Simulation summary

With r²SCAN, we obtain for the (001) facet of monoclinic NiCu (C2/m, monoclinic) (thickness t = 15.4 Å) a magnetic moment per atom of 0.22 Bohr magnetons per atom. Calculations on the (101) facet of tetragonal Fe6Co2N (I4/mmm, tetragonal) (thickness t = 8.2 Å) with PBEsol yield a magnetic moment per atom of 1.98 Bohr magnetons per atom. Calculations on rhombohedral ScVO3 (R-3, rhombohedral) with r²SCAN yield a magnetic moment per atom of 0.40 Bohr magnetons per atom. Calculations on tetragonal Mn4Fe2Pd2CoNi3 (I4mm, tetragonal) with PBEsol yield a magnetic moment per atom of 2.04 Bohr magnetons per atom. Calculations on a slab model of the (100) surface of Rh2AgSn2 (film thickness ~11 Å, plane indexed on the ordered lattice, Co replacing the outermost Rh atoms) with HSE06 yield a magnetic moment per atom of 0.24 Bohr magnetons per atom. Calculations on a slab model of the (010) surface of Hf4O (ca. 14 Å thick, outermost hafnium exchanged for titanium) with r²SCAN yield a magnetic moment per atom of 0.33 Bohr magnetons per atom. With LDA, we obtain for the (001) facet of monoclinic Cr2ZrS4 (C2/m, monoclinic) (thickness t = 16.2 Å) a magnetic moment per atom of 0.82 Bohr magnetons per atom. Calculations on tetragonal Hf8Co4Cu3Rh (I4/mmm, tetragonal) with PBEsol yield a magnetic moment per atom of 0.05 Bohr magnetons per atom.